[transition-state theory on HSE06-D3(BJ)//r²SCAN+rVV10] model SiOCH: methylated a-SiO₂, 2.8 Si-CH₃ nm⁻², 1.4 OH nm⁻², reaction O-H* + MoO2Cl2 → O-MoO2Cl* + HCl at a full inhibitor layer of acetic acid (bound by AcOH + OH* → C2H3O2* + H2O; 0.7 per nm²), 1.45 nm² cell, gas at 10 Pa (remark: not checked against measurements; one patch of a glass that a learned potential made; the slab may have a lower form; with estimated vibrations): Arrhenius activation energy of the reaction from the adsorbed state at 400 °C = 1.06 eV, log10[k(400 °C)/s⁻¹] for the adsorbed precursor state reacting = 4.6, log10 of the back-reaction rate constant in s⁻¹ at 400 °C = 8.1, Ea for desorption of the gaseous product (Arrhenius, 400 °C) = 0.28 eV, log10 of the first-order rate constant for desorption of the gaseous product in s⁻¹ at 400 °C = 12.8, log10 of the reaction probability per surface collision at 400 °C = -8.0
[transition-state theory on rev-vdW-DF2//r²SCAN+rVV10] Ru (0001), bare, reaction Ru(acac)2(CO)2 → Ru(acac)(CO)2* + acac* (Ru(acac)2(CO)2 = bis(acetylacetonato)dicarbonylruthenium) at a full inhibitor layer of (dimethylamino)trimethylsilane (bound by SiMe3(NMe2) → SiC5H14N* + ½ H2; 1.9 per nm²), 1.57 nm² cell, gas at 10 Pa (remark: not checked against measurements; from a constrained structure, not a true saddle; the inhibitors move aside, over an unknown barrier; with estimated vibrations): log10[k(250 °C)/s⁻¹] for the adsorbed precursor state reacting = 2.2
[DFT (r2SCAN)] amorphous phase of In-Ga-Zn-O with 2:2:1 cation stoichiometry, In atom (bonded to 5 O; to 4 O without the defect; 3.76 Å from the defect) at interstitial H (charge -1; as H on metal; nearest metals Zn at 1.6 Å, In at 2.1 Å, Ga at 2.7 Å, In at 2.8 Å and In at 3.3 Å) (remark: such values missed their lab check, which had only other elements; a learned potential made the glass; usually not the lowest form at this charge; includes a lasting rearrangement of the glass): C_Q(¹¹⁵In) = 189 MHz, asymmetry parameter η of the electric field gradient tensor = 0.47
[ωB97M-V//ωB97X-D3(BJ)] splitting of a free AsFCl₂ molecule into neutral AsFCl and Cl fragments (remark: not checked against measurements): ΔE_diss(0 K) = 3.31 eV